BHCl2 adsorbed on the Mo (110) facet / rev-vdW-DF2 (remark: this method missed its lab check on binding energies) / harmonic ΔG_ads at 200 °C, 10 Pa -1.12 eV / harmonic ΔG_ads at 300 °C, 10 Pa -0.86 eV / harmonic ΔG_ads at 400 °C, 10 Pa -0.60 eV
gas-phase reaction CF3CHCHC(CF3)O → CF2CHCHC(CF3)O + F / a collision-limit estimate on r2SCAN-D4//PBE0-D3(BJ) with Lindemann falloff (remark: not checked against measurements) / common logarithm of an upper bound to k in s⁻¹ at 300 °C, N2 bath gas at 100 Pa -19.6
SiO2(101) surface (α-cristobalite) bearing 4.9 OH/nm² as single silanols, reaction O-MoCl3(OH)* + H2O → O-MoCl2(OH)2* + HCl (co-reactant's ligand exchange; following O-H* + MoCl5 → O-MoCl4* + HCl and then O-MoCl4* + H2O → O-MoCl3(OH)* + HCl; the grafted Mo is bonded to one O of the surface), surface cell area 1.63 nm² / r2SCAN+rVV10 / ZPE correction to the activation barrier, relative to the adsorbed state -0.11 eV / zero-point vibrational energy (ZPVE) correction to the TS energy, relative to the separated reactants -0.01 eV / zero-point energy correction to the adsorption energy before reaction 0.10 eV / zero-point vibrational energy (ZPVE) correction to the reaction energy between separated reactants and separated products -0.05 eV
GaAs, erbium-for-gallium substitution, uncharged defects, concentration 1×10^20 cm^-3 / r2SCAN + T-matrix and Boltzmann transport (remark: this method missed its lab check) / relative reduction in κph (300 K) 53 % / additional thermal resistivity at 300 K 26 m K/kW